Relaxed structures from a DFT study of an O vacancy near the interface of monoclinic HfO2(001) on amorphous SiO2

They can include metastable forms and reference structures, such as a clean host or a free molecule. Learned potentials proposed many of the starting structures, and made any amorphous part.

A reaction's end (HHf50O177Si39, charge +1), relaxed in HSE06:
267
Lattice="11.4649 0 0 0.1224 11.5557 0 0 0 26.6217" pbc="T T T"
O 0.53 4.043 0.043
O 10.486 1.817 0.075
O 2.851 8.615 0.105
O 8.031 8.88 0.104
O 3.445 11.306 0.075
O 1.111 6.702 0.192
O 6.111 4.157 0.293
O 2.788 2.273 0.526
O 0.529 9.242 0.476
O 7.467 0.273 0.605
O 9.697 5.367 0.589
O 5.529 7.028 0.731
Hf 5.696 11.417 0.662
Hf 3.628 6.791 0.94
Hf 9.976 9.178 0.959
Hf 0.783 2.191 1.192
Hf 7.735 4.547 1.176
Hf 9.095 0.882 1.408
Hf 4.712 3.193 1.386
H 9.856 6.756 1.381
Hf 0.221 5.47 1.573
Hf 2.419 10.092 1.555
Hf 6.858 8.027 1.692
O 1.179 0.282 1.756
O 8.307 2.753 1.781
O 3.613 4.924 1.76
O 10.504 7.3 1.911
O 5.88 9.752 1.89
O 10.108 10.721 2.34
O 5.476 1.457 2.358
O 0.951 3.734 2.529
O 7.789 6.19 2.454
O 3.307 8.352 2.566
O 10.826 1.747 2.725
O 8.648 8.683 2.742
O 6.308 4.057 2.804
O 1.659 6.273 2.825
O 3.854 10.959 2.773
O 3.572 2.874 3.243
O 1.238 9.727 3.241
O 8.151 0.601 3.281
O 10.4 5.148 3.252
O 5.905 7.59 3.472
Hf 0.231 0.012 3.655
Hf 7.133 2.337 3.691
Hf 2.631 4.626 3.712
Hf 9.46 6.961 3.804
Hf 4.844 9.359 3.752
Hf 3.982 1.062 4.034
Hf 1.789 7.932 4.135
Hf 8.651 10.337 4.104
Hf 10.862 3.36 4.167
Hf 6.31 5.695 4.179
O 1.941 0.795 4.393
O 8.858 3.061 4.496
O 4.325 5.41 4.477
O 11.217 7.613 4.495
O 6.66 10.035 4.462
O 5.871 1.336 5.029
O 10.54 10.569 5.014
O 1.312 3.652 5.1
O 8.218 5.933 5.124
O 3.658 8.266 5.159
O 11.164 1.474 5.33
O 4.387 10.737 5.341
O 6.607 3.793 5.376
O 2.072 6.094 5.41
O 8.955 8.382 5.391
O 3.599 2.045 5.897
O 1.368 8.974 5.903
O 8.282 11.304 5.923
O 10.499 4.379 5.962
O 5.961 6.603 6.046
Hf 1.599 1.745 6.293
Hf 10.862 8.633 6.343
Hf 6.281 10.969 6.31
Hf 8.485 4.053 6.362
Hf 3.933 6.368 6.391
Hf 9.909 0.428 6.717
Hf 5.319 2.759 6.727
Hf 0.779 5.069 6.798
Hf 7.693 7.359 6.825
Hf 3.11 9.664 6.754
O 2.136 11.45 7.031
O 8.968 2.235 7.127
O 4.369 4.54 7.137
O 6.718 9.136 7.111
O 11.307 6.86 7.205
O 10.882 10.28 7.624
O 6.206 1.051 7.656
O 1.654 3.352 7.709
O 8.568 5.655 7.768
O 4.003 7.963 7.768
O 0.104 1.291 7.944
O 4.782 10.522 7.93
O 7.022 3.622 7.99
O 2.45 5.918 8.036
O 9.359 8.195 8.04
O 8.83 0.082 8.513
O 4.283 2.438 8.535
O 2.008 9.306 8.5
O 11.166 4.716 8.614
O 6.666 7.04 8.684
Hf 7.911 1.871 8.912
Hf 1.089 11.119 8.88
Hf 3.325 4.213 8.984
Hf 5.663 8.814 8.957
Hf 10.23 6.514 9.077
Hf 4.698 0.603 9.296
Hf 0.16 2.898 9.383
Hf 9.374 9.833 9.371
Hf 7.101 5.206 9.452
Hf 2.49 7.558 9.467
O 2.703 0.267 9.66
O 7.389 9.539 9.735
O 9.637 2.442 9.862
O 5.096 4.895 9.863
O 0.527 7.106 9.915
O 11.254 10.145 10.192
O 6.587 0.849 10.253
O 2.024 3.187 10.306
O 8.97 5.37 10.384
O 4.43 7.744 10.392
O 0.466 0.999 10.549
O 7.338 3.293 10.533
O 5.135 10.236 10.515
O 2.837 5.608 10.636
O 9.696 7.91 10.734
O 4.316 1.625 11.068
O 2.111 8.828 11.107
O 8.97 10.952 11.139
O 11.254 3.868 11.252
Hf 2.318 1.216 11.537
O 6.72 6.117 11.516
Hf 9.218 3.622 11.593
Hf 4.711 5.921 11.638
Hf 7.061 10.461 11.615
Hf 0.113 8.238 11.721
Hf 6.128 2.201 11.804
Hf 10.758 11.534 11.838
Hf 3.855 9.466 11.908
Hf 1.553 4.594 12.043
O 3.014 11.137 12.332
Hf 8.407 7.034 12.416
O 7.518 8.762 12.383
O 5.01 3.862 12.491
O 1.463 6.86 12.573
O 11.014 9.829 12.699
O 9.635 1.652 12.791
O 7.206 0.673 12.878
O 2.546 2.894 12.854
O 7.616 3.069 13.043
O 4.004 7.696 12.994
O 9.341 4.949 13.08
O 5.449 10.516 13.085
O 0.693 0.647 13.156
O 10.483 7.066 13.189
O 3.285 5.383 13.274
O 4.783 1.608 13.602
Si 8.25 1.703 13.65
Si 4 3.118 13.555
Si 2.715 6.875 13.595
O 0.461 4.771 13.653
Si 10.576 5.572 13.948
Si 5.033 0.059 14.242
O 1.599 9.816 14.27
O 8.074 6.931 14.386
Si 0.825 11.277 14.475
O 3.913 3.535 15.066
O 2.299 7.401 15.065
O 10.781 11.011 15.053
O 3.916 11.069 15.074
O 8.203 1.674 15.269
O 6.143 0.246 15.383
O 10.387 5.346 15.54
Si 1.615 8.795 15.543
O 8.968 9.103 15.574
O 1.506 0.396 15.728
Si 8.24 7.655 15.802
O 11.538 8.648 15.974
Si 10.355 9.772 16.022
Si 6.897 1.377 16.239
Si 2.9 11.121 16.311
O 6.006 2.728 16.44
Si 4.619 3.576 16.506
O 6.789 7.84 16.46
O 2.469 9.589 16.677
O 4.805 5.141 16.825
O 9.064 6.886 16.994
Si 10.27 5.82 17.082
O 3.535 2.951 17.515
O 0.196 6.505 17.539
O 10.239 10.334 17.512
O 3.408 0.312 17.579
O 7.213 0.767 17.698
O 4.591 7.694 17.691
Si 6.095 8.31 17.822
O 6.319 9.898 17.892
Si 4.229 6.134 17.973
O 10.02 4.675 18.244
O 2.652 5.962 18.16
Si 3.077 1.683 18.383
O 1.504 1.703 18.712
Si 7.038 11.081 18.725
Si 1.22 6.344 18.77
Si 10.066 10.589 19.081
O 6.667 7.707 19.228
O 5.005 5.667 19.309
O 8.472 10.69 19.384
O 10.742 0.376 19.464
O 1.331 7.717 19.593
O 3.974 1.723 19.707
Si 10.719 4.377 19.71
O 0.657 5.184 19.742
Si 0.389 1.464 19.864
O 10.752 9.384 19.926
O 5.962 11.399 19.884
O 11.032 2.832 20.015
Si 6.164 6.45 20.105
O 7.408 5.481 20.387
Si 0.734 8.904 20.476
O 1.824 10.112 20.454
Si 4.817 0.78 20.697
O 9.811 4.852 20.966
O 1.187 0.985 21.216
O 5.811 1.711 21.549
O 5.489 6.841 21.537
Si 8.349 4.99 21.6
Si 2.2 11.22 21.584
O 3.803 11.528 21.562
O 5.248 4.21 22.018
O 0.569 8.442 22.029
O 7.762 3.557 22.15
Si 6.254 2.997 22.385
Si 5.051 5.709 22.604
O 8.317 6.111 22.793
O 1.714 10.578 23.022
O 3.548 5.825 23.126
Si 0.754 9.293 23.382
O 6.066 2.492 23.925
O 5.989 5.829 23.92
O 10.768 9.755 23.923
Si 7.414 6.531 24.086
O 10.18 0.689 24.268
O 7.186 8.116 24.311
O 11.187 3.02 24.412
O 1.679 4.691 24.371
O 8.28 10.419 24.449
O 3.538 1.422 24.582
Si 3.195 5.167 24.564
O 1.317 8.369 24.589
Si 9.817 10.765 24.717
O 10.698 5.568 24.819
Si 4.803 2.435 24.9
O 4.103 3.877 24.956
Si 0.288 4.394 25.06
Si 11.092 1.628 25.172
Si 7.312 9.408 25.277
O 8.144 5.96 25.431
O 1.131 1.111 25.669
O 3.42 6.212 25.726
O 5.98 10.167 25.733
Si 9.721 6.427 25.831
Si 2.773 1.089 25.969
Si 1.375 8.168 26.181
O 9.985 10.761 26.337
O 5.202 1.817 26.371
